Computed values

Within r2SCAN on HSE06 geometries, Au on Si's site next to interstitial vanadium (V, which isn't a vacancy) in diamond cubic Si (Fd-3m) (charge +1, spin 1/2, about C2v symmetry, nucleus: Au with 4 Si at 2.40 to 2.46 Å and 1 V at 2.75 Å, part of the defect, 2.75 Å from the atom with the most spin) (remark: transition-metal guests' couplings missed their lab check; the ground state is unsure; may be spin-contaminated; rough, as it's sensitive to the k-mesh; the orbital term is left out, and may be large) is found to have an A_iso(¹⁹⁷Au) of 50.5 MHz and an axial hyperfine constant b of the ¹⁹⁷Au nucleus (where A∥ = a + 2b) of -11.5 MHz.